{"formula": "CuZr2N3", "sg": "P63/mmc", "case": "(10-10) surface", "xc": "r²SCAN", "E_surf [J/m2]": 1.51}
{"formula": "GeTeSe", "sg": "P21/m", "case": "(10-1) surface", "xc": "r2SCAN+rVV10", "E_surf [J/m2]": 0.21}
{"formula": "epsilon-TaN (10-11)", "sg": "P-62m", "xc": "r²SCAN", "E_surf [J/m2]": 2.58}
{"formula": "Fe12Ti12N5 (111)", "sg": "F-43m", "xc": "r²SCAN", "E_surf [J/m2]": 2.17}
{"formula": "Pt2Mg2H (001)", "sg": "Cmce", "xc": "GGA-PBEsol", "E_surf [J/m2]": 1.23}
{"formula": "SnIn2Te (001)", "sg": "Pmma", "xc": "r²SCAN", "E_surf [J/m2]": 0.28}
{"formula": "defect chalcopyrite Al2ZnSe4 (102)", "xc": "r²SCAN", "E_surf [J/m2]": 0.61}
{"formula": "SnNbCo2 (112)", "sg": "I4/mmm", "xc": "GGA-PBEsol", "E_surf [J/m2]": 1.69}
{"formula": "CuPd3Ni4 (001)", "sg": "P4/mmm", "xc": "r²SCAN", "E_surf [J/m2]": 1.75}
{"formula": "IrCo3Zn2S8 (100)", "sg": "P-43m", "case": "spin-restricted", "xc": "r²SCAN", "E_surf [J/m2]": 0.95}
{"formula": "Ti2MnNiSi2", "sg": "Pmn21", "case": "(110) surface", "xc": "r2SCAN+rVV10", "E_surf [J/m2]": 2.62}
{"formula": "Al4Ni3Tc7V7B14 (113)", "sg": "Amm2", "case": "spin-restricted", "xc": "r²SCAN", "E_surf [J/m2]": 2.47}
{"formula": "SrSi6", "sg": "Cmcm", "case": "(111) surface", "xc": "r²SCAN", "E_surf [J/m2]": 0.83}
{"formula": "Au36Cs35 (10-11)", "sg": "P-6m2", "xc": "r²SCAN", "E_surf [J/m2]": 0.28}
{"formula": "Y2Zr2O7", "sg": "P1", "case": "(10-2) surface", "xc": "r²SCAN", "E_surf [J/m2]": 1.03}
{"formula": "CdZnGe2As4", "sg": "I-4", "case": "(100) surface", "xc": "r²SCAN", "E_surf [J/m2]": 0.66}
{"formula": "Ta2La5O12 (10-1)", "sg": "C2/m", "xc": "r²SCAN", "E_surf [J/m2]": 0.95}
{"formula": "Li2Se2O7 (010)", "sg": "P-1", "xc": "r²SCAN", "E_surf [J/m2]": 0.20}
{"formula": "CoRhIn2", "sg": "Fm-3m", "case": "(111) surface", "xc": "r²SCAN", "E_surf [J/m2]": 1.23}
{"formula": "NdW2O7", "sg": "I4/mmm", "case": "(001) surface", "xc": "r²SCAN", "E_surf [J/m2]": 0.11}
{"formula": "PbFe5Y12 (100)", "sg": "Immm", "xc": "DFT-LDA", "E_surf [J/m2]": 1.07}
{"formula": "MoFe3Al6Si2", "sg": "C222", "case": "(001) surface", "xc": "r²SCAN", "remark": "may be polar", "E_surf [J/m2]": 1.48}
{"formula": "MgBaSb2 (310)", "sg": "Pnma", "xc": "r2SCAN+rVV10", "E_surf [J/m2]": 0.66}
{"formula": "Co4CrTi3Si4 (11-2)", "sg": "Pm", "xc": "GGA-PBEsol", "E_surf [J/m2]": 2.62}